Simulation summary

cubic ZnS (100) grown on GaP (100), fit 2 by r2SCAN+rVV10 => Ev(film) - Ev(substrate) -0.49 eV; vs experiment: the interface of ZnS with GaP: valence band offset = 0.83 eV (GaP's edge is the higher)
rhombohedral LaAlO3 (11-20) grown on ScNbO4 (110) by r2SCAN+rVV10 with HSE06 band edges => Ev(film) - Ev(substrate) 0.68 eV, Ec(film) - Ec(substrate) 0.78 eV
I-42d MgSiAs2(110) on I-42d AgGaS2(110), fit 2 by HSE06 (remark: this method missed its lab check) => Ev(film) - Ev(substrate) 0.89 eV, Ec(film) - Ec(substrate) 0.36 eV
tetragonal PbTiO3 (100) grown on KGa3 (110) by r2SCAN+rVV10 with HSE06 band edges => Ev(film) - Ev(substrate) -2.54 eV, Ec(film) - Ec(substrate) -0.21 eV
Pbca PdSe2(001) on I-42d AgGaS2(101) by r2SCAN+rVV10 with HSE06 band edges => Ev(film) - Ev(substrate) 0.83 eV
CaCrO4 (101) grown on tetragonal BaTiO3 (110) by r2SCAN+rVV10 with HSE06 band edges => Ev(film) - Ev(substrate) -1.78 eV, Ec(film) - Ec(substrate) -1.51 eV
SrN6 (011) grown on NbFeSb (110) by r2SCAN+rVV10 with HSE06 band edges => Ev(film) - Ev(substrate) -2.24 eV, Ec(film) - Ec(substrate) 1.42 eV
CuGaSe2 (110) grown on Si3Ge (112) [diamond structure (110)] by HSE06 (remark: not checked against measurements) => Ev(film) - Ev(substrate) -0.55 eV, Ec(film) - Ec(substrate) -0.02 eV